With harmonic transition-state theory on r²SCAN+rVV10//rev-vdW-DF2, we obtain for the reaction RuCl2(CO)3* → RuCl(CO)3* + Cl* on Ru(0001) precovered with 11.8 Si per nm² (1.02 nm² cell) (remark: the same calculation in rev-vdW-DF2 missed its lab check on clean surfaces' barriers; the surface itself rearranges; an adsorbed state may be short-lived; it may split as it lands; the layer has a lower arrangement that the search missed; an earlier saddle may be higher; may be too fast, as any rise to the separated fragments isn't counted) a log10(k1/s⁻¹), forward step, T = 200 °C of 11.9, a log10(k1/s⁻¹), forward step, T = 300 °C of 12.1 and a log10(k1/s⁻¹), forward step, T = 400 °C of 12.2. Calculations on the reaction Ir(C2H4)2(Cp)* → Ir(cyclo[CCHCHCHCH])(C2H4)2* + H* on Ir(211) precovered with 5.5 H per nm² (supercell area of 1.82 nm²) with harmonic transition-state theory on RPBE//rev-vdW-DF2 (remark: an adsorbate's ring lies on the surface, and has nearly left its metal; the barrier may be far too high, as the path may not begin at the reactant's lowest pose; may be too fast, as any rise to the separated fragments isn't counted) yield a log10(k1/s⁻¹), forward step, T = 200 °C of 0.1, a log10(k1/s⁻¹), forward step, T = 300 °C of 2.2 and a log10(k1/s⁻¹), forward step, T = 400 °C of 3.7. With harmonic transition-state theory on RPBE//rev-vdW-DF2, we obtain for the elementary reaction Mo(C₆H₆)₂(ads) → Mo(cyclo[CCHCHCHCHCH])(C₆H₆)(ads) + H(ads) on Mo(321) bearing 6.6 pre-adsorbed CO per nm² (supercell area of 1.67 nm²) (remark: a bond is so stretched that an adsorbate may be little more than its pieces; may be too fast, as any rise to the separated fragments isn't counted; the reactant is unbound in this method, so this means little) a log10(k1/s⁻¹), forward step, T = 200 °C of 6.6, a log10(k1/s⁻¹), forward step, T = 300 °C of 7.8 and a log10(k1/s⁻¹), forward step, T = 400 °C of 8.7. Calculations on the reaction Rh(cod)(Cp)* → Rh(Cp)* + cod* on Rh(111) precovered with 10.2 H per nm² (1.57 nm² cell, cod: 1,5-cyclooctadiene) with harmonic transition-state theory on RPBE//rev-vdW-DF2 (remark: DFT didn't follow the whole path; may be too fast, as any rise to the separated fragments isn't counted; the reactant is unbound in this method, so this means little) yield a log10(k1/s⁻¹), forward step, T = 200 °C of -6.1, a log10(k1/s⁻¹), forward step, T = 300 °C of -2.6 and a log10(k1/s⁻¹), forward step, T = 400 °C of -0.2.